Simulation summary

Q: What does r2SCAN+rVV10 give for In4Ga3Se3 (P-3)?
A: The density is 5.92 g/cm³, the energy above competing phases is 32 meV/atom, the cohesive energy is 3.15 eV/atom and the states at Fermi level is 0.14 per eV per atom.

Q: What does r2SCAN+rVV10 give for aluminum thiophosphate (P222, #16)?
A: The density is 2.04 g/cm³, the energy above competing phases is 23 meV/atom and the cohesive energy is 3.93 eV/atom.

Q: What does r2SCAN give for TaGeB (Cmcm, #63)?
A: The density is 11.77 g/cm³, the cohesive energy is 6.32 eV/atom and the states at Fermi level is 0.137 per eV per atom.

Task: estimate the PBE result for ScRbBrCl$_2$ (Cmcm, #63).
Answer: density 3.08 g/cm³, energy above competing phases 24 meV/atom, cohesive energy 3.70 eV/atom and states at Fermi level 0.44 per eV per atom

Task: estimate the r2SCAN+rVV10 result for BaMgAlI7 (P1).
Answer: density 4.08 g/cm³, energy above competing phases 74 meV/atom and cohesive energy 3.02 eV/atom

Q: What does r2SCAN+rVV10 give for BiBa$_2$RbO (P4/mmm, #123)?
A: The density is 6.05 g/cm³, the energy above competing phases is 40 meV/atom and the cohesive energy is 3.79 eV/atom.

Q: What does r2SCAN give for lithium scandate (I4$_1$/amd, #141)?
A: The density is 3.42 g/cm³.

Q: What does r2SCAN+rVV10 give for NdInS2 (R-3m) (no spin)?
A: The density is 4.94 g/cm³.

Task: estimate the r2SCAN result for B3AsSe3S3 (Pa-3).
Answer: density 2.67 g/cm³, energy above competing phases -18 meV/atom and cohesive energy 4.14 eV/atom

Task: estimate the r2SCAN result for YbLiAs (Pnma, #62).
Answer: density 7.10 g/cm³, energy above competing phases 9 meV/atom, cohesive energy 3.36 eV/atom and states at Fermi level 0.19 per eV per atom

Task: estimate the r2SCAN result for Na4P2S6 (C2/m).
Answer: density 2.11 g/cm³, energy above competing phases -51 meV/atom and cohesive energy 3.41 eV/atom

Task: estimate the r2SCAN result for AlCu$_3$ (P6$_3$/mmc, #194).
Answer: density 7.50 g/cm³, cohesive energy 4.02 eV/atom and states at Fermi level 0.301 per eV per atom

Task: estimate the r2SCAN result for PtNa$_2$H$_4$ (I4/mmm, #139).
Answer: density 4.53 g/cm³, energy above competing phases -31 meV/atom and cohesive energy 2.90 eV/atom

Q: What does PBEsol give for InMg$_2$ (Pnma, #62)?
A: The density is 4.06 g/cm³ and the states at Fermi level is 0.40 per eV per atom.

Q: What does r2SCAN give for Mo$_2$Tb$_2$C$_3$ (C2/m, #12)?
A: The density is 8.67 g/cm³, the energy above competing phases is -55 meV/atom and the states at Fermi level is 0.22 per eV per atom.

Task: estimate the r2SCAN result for lithium thiophosphate (I$\bar{4}$2m, #121).
Answer: density 1.91 g/cm³, energy above competing phases 10 meV/atom and cohesive energy 3.56 eV/atom

Q: What does r2SCAN give for Au$_2$LaGe$_2$ (I4/mmm, #139)?
A: The density is 10.75 g/cm³, the energy above competing phases is -17 meV/atom, the cohesive energy is 4.35 eV/atom and the states at Fermi level is 0.27 per eV per atom.

In the lab, Fe0.5Ni0.5Sb2 (alloy, loellingite, Pnnm) shows a density of 8.12 g/cm³.
Q: What does r2SCAN give for NiFeSb$_4$ (P2/m, #10)?
A: The density is 7.99 g/cm³, the energy above competing phases is 41 meV/atom, the cohesive energy is 3.31 eV/atom and the states at Fermi level is 0.25 per eV per atom.

Q: What does r2SCAN+rVV10 give for InTi$_2$B$_2$ (P$\bar{6}$m2, #187)?
A: The density is 6.02 g/cm³, the energy above competing phases is -23 meV/atom, the cohesive energy is 5.83 eV/atom and the states at Fermi level is 0.26 per eV per atom.

Task: estimate the r2SCAN result for Ba2GaAs2I (P-4m2).
Answer: density 5.06 g/cm³, energy above competing phases 106 meV/atom and cohesive energy 3.54 eV/atom

Q: What does PBEsol give for SnPbSb$_2$Te$_2$ (P3m1, #156)?
A: The density is 7.26 g/cm³ and the states at Fermi level is 0.07 per eV per atom.

Task: estimate the r2SCAN+rVV10 result for AuK$_2$H$_2$ (I4/mmm, #139).
Answer: density 3.41 g/cm³, energy above competing phases 62 meV/atom, cohesive energy 2.30 eV/atom and states at Fermi level 0.30 per eV per atom

Task: estimate the r2SCAN+rVV10 result for ThTeS (Pnma, #62).
Answer: density 8.25 g/cm³, energy above competing phases -98 meV/atom and cohesive energy 5.95 eV/atom

Q: What does r2SCAN give for PbP (P$\bar{6}$m2, #187)?
A: The density is 5.84 g/cm³, the energy above competing phases is 47 meV/atom and the cohesive energy is 3.10 eV/atom.